With optPBE-vdW, we obtain for a neutral Al-on-Cu antisite in HfTiCo2Cu2Al2 (space group P-4m2) (32-atom cell) a DOS within ~0.4 eV of E_F of 0.672 states/eV per atom. Calculations on phosphorus incorporated on the selenium sublattice (site 1 of 3) in triclinic ordered RbSbS0.5Se1.5 (space group P1) (on 1 of 12 sublattice sites) with GGA-PBEsol yield a substitution energy of 1.95 eV. Calculations on the (11-20) surface of Al4PAs3 (space group P3m1) (9.9 Å film) with r²SCAN yield an electron affinity (EA) of 3.74 eV. Calculations on monoclinic Sc2Pd2Pt2Zn3 intermetallic (space group Cm) with r²SCAN yield a heat of formation of -0.84 eV per atom. With DFT-LDA, we obtain for the (10-10) surface of CeAgPb (space group P63mc) (8.4 Å film) (remark: doubtful: it includes the strain energy of another functional's geometry) a γ_surf of 1.30 J m-2. Calculations on a neutral vacancy on the nickel sublattice (9-fold site) in hexagonal Sc3Ni2In4 intermetallic (space group P-6) (27-atom supercell, elemental reference states) with SevenNet-l3i5 (machine-learned potential) yield an E_f of 1.39 eV. With r²SCAN, we obtain for the (100) surface of LaFeSi2 (space group Cmcm) (8.2 Å film) a magnetization M of 0.60 μ_B/atom. Calculations on a neutral Al vacancy (site 2 of 3) in Al3B2N5 (space group R3m) (40-atom cell) with PBE0 (remark: doubtful: the moment doesn't fit the electron count, so bands are partly filled on this k-mesh) yield a computed maximum bandgap in the neighbourhood of the Fermi energy of 1.278 eV, a computed gap between the highest occupied and lowest unoccupied levels of 0.000 eV, a net μ_spin per cell of 1.222 μB and a largest local spin magnetic moment μ_spin of 0.679 μB. With r²SCAN, we obtain for orthorhombic Ru3NiAl6 intermetallic (space group Amm2) a DOS within ~0.4 eV of E_F of 0.315 states/eV per atom. Calculations on magnesium incorporated on the indium sublattice in trigonal Hf2Pd3In intermetallic (space group P-3m1) (on 1 of 6 sublattice sites) with GGA-PBEsol yield a substitution energy of 0.04 eV. With r2SCAN+rVV10, we obtain for a neutral vacancy on the hydrogen sublattice in monoclinic LiHSe (space group Cc) (72-atom simulation cell) a net μ_spin per cell of 1 μB and a largest local spin magnetic moment μ_spin of 0.547 μB. Calculations on tetragonal PdNiAu6 intermetallic (space group I4/mmm) with SevenNet-l3i5 (machine-learned potential) yield a heat of formation of 0.04 eV per atom.